Calculated properties

Q: What does r²SCAN give for La₂Ni₂Al₃ in C2/m?
A: The E_form is -0.54 eV atom⁻¹.

Task: estimate the r²SCAN+U result for Li₂CaUCl₈ in P1̄.
Answer: E_form -2.21 eV atom⁻¹

Q: What does r²SCAN give for NbAg₂Zn₃ in P4/mmm?
A: The E_form is -0.06 eV atom⁻¹.

Q: What does r²SCAN+U give for Mg₃FeAl₈Si₁₀O₃₆ in C2?
A: The E_form is -3.17 eV atom⁻¹.

Task: estimate the r²SCAN result for MoBe₁₂ in I4/mmm.
Answer: E_form -0.13 eV atom⁻¹

Q: What does r²SCAN+U give for Co2OF3 in C2/m?
A: The E_form is -1.96 eV atom⁻¹.

Q: What does r²SCAN+rVV10 give for BaCa₂MnSe₄ in Cmcm?
A: The E_form is -1.98 eV atom⁻¹.

Task: estimate the r²SCAN result for ZnMnAl₄Se₈ in C2.
Answer: E_form -1.00 eV atom⁻¹

Task: estimate the r²SCAN result for Y₂IrP in Amm2.
Answer: E_form -1.26 eV atom⁻¹

Q: What does r²SCAN+rVV10 give for Cs₃Na₂LaBr₉ in P3̄m1?
A: The E_form is -1.86 eV atom⁻¹.

Q: What does r²SCAN+rVV10 give for Cs₂CrNp₂Se₆ in C2/m?
A: The E_form is -1.48 eV atom⁻¹.

Task: estimate the r²SCAN result for Ba₂Mg₂Zn in C2/c.
Answer: E_form -0.09 eV atom⁻¹

Task: estimate the r²SCAN result for MoPd₂Au₂ in P3̄m1.
Answer: E_form -0.02 eV atom⁻¹

Task: estimate the r²SCAN result for CaHf₂Pt₂ in I4/mmm.
Answer: E_form -0.95 eV atom⁻¹

Q: What does r²SCAN+rVV10 give for Ca₂Zr₂BiSb in P4mm?
A: The E_form is -0.83 eV atom⁻¹.

Q: What does r²SCAN give for La₂Pd₄Sb₃P in P4̄m2?
A: The E_form is -0.95 eV atom⁻¹.